Simulation summary

Compound & Space group & Case & Functional & Remark & Result \\
\hline
TaWIr$_{3}$Co$_{3}$ & Amm2, no. 38 & - & r2SCAN & - & DOS near E$_{F}$ (about ±0.4 eV) 0.664 states/eV per atom \\
CaYPt$_{4}$In$_{2}$ & P-6m2, no. 187 & neutral In on the Y site, 32-atom simulation cell & r2SCAN & - & DOS near E$_{F}$ (about ±0.4 eV) 0.411 states/eV per atom \\
Ag2AlTeSe4 & P1 & Ge substituting for Al, 1 in 4 & HISS & - & DOS near E$_{F}$ (about ±0.4 eV) 0.295 states/eV per atom \\
GaAl$_{3}$PSb$_{3}$ & R3m, no. 160 & neutral P on the Al site (site 2 of 3), 32-atom simulation cell & PBEsol & - & DOS near E$_{F}$ (about ±0.4 eV) 0.120 states/eV per atom \\
LaAl$_{4}$ & Immm, no. 71 & Y substituting for La, 1 of 5 replaced & HSE06 & - & DOS near E$_{F}$ (about ±0.4 eV) 0.418 states/eV per atom \\
Mo$_{3}$Ru & Pm-3n, no. 223 & - & SCAN & - & DOS near E$_{F}$ (about ±0.4 eV) 1.007 states/eV per atom \\
Ti$_{6}$C$_{5}$F & C2/m, no. 12 & neutral C monovacancy (site 2 of 3), 36-atom simulation cell & r2SCAN+rVV10 & - & DOS near E$_{F}$ (about ±0.4 eV) 0.337 states/eV per atom \\
SrCa$_{2}$Zn$_{2}$ & C2/m, no. 12 & La substituting for Sr, 1 of 5 replaced & r2SCAN & - & DOS near E$_{F}$ (about ±0.4 eV) 0.817 states/eV per atom \\
LiIrPb2O6 & R3 & Pt substituting for Li, 1 in 4 & r2SCAN+SOC & - & DOS near E$_{F}$ (about ±0.4 eV) 0.380 states/eV per atom \\
Ba$_{2}$YbBiO$_{6}$ & R-3, no. 148 & neutral O monovacancy, 30-atom simulation cell & PBEsol & - & DOS near E$_{F}$ (about ±0.4 eV) 1.710 states/eV per atom \\
TiTa$_{2}$AlC$_{2}$ & P6$_{3}$/mmc, no. 194 & Si substituting for Al, 1 of 8 replaced & HISS & - & DOS near E$_{F}$ (about ±0.4 eV) 0.225 states/eV per atom \\
4H-niobium diselenide & P-6m2, no. 187 & Zn substituting for Nb (site 1 of 3), x_Zn = 6.25% & r2SCAN & doubtful: the cells may differ in a second way, such as a distortion that only some of them made, so their differences needn't come from the stated change & DOS near E$_{F}$ (about ±0.4 eV) 0.620 states/eV per atom \\
Pd$_{2}$B & Pnnm, no. 58 & Ti substituting for Pd, 1 of 16 replaced & TM & - & DOS near E$_{F}$ (about ±0.4 eV) 0.335 states/eV per atom \\
La2IrRhP2O2 & P-4m2 & - & LDA & - & DOS near E$_{F}$ (about ±0.4 eV) 0.458 states/eV per atom \\
Sc$_{4}$AlInSi$_{4}$ & P4/m, no. 83 & - & HSE06 & - & DOS near E$_{F}$ (about ±0.4 eV) 0.278 states/eV per atom \\
Fe$_{4}$Co$_{5}$ & I4/mmm, no. 139 & - & r2SCAN+rVV10 & - & DOS near E$_{F}$ (about ±0.4 eV) 0.563 states/eV per atom; spin polarization P close to the Fermi level -53.34 %; maximum local spin moment 2.986 μB \\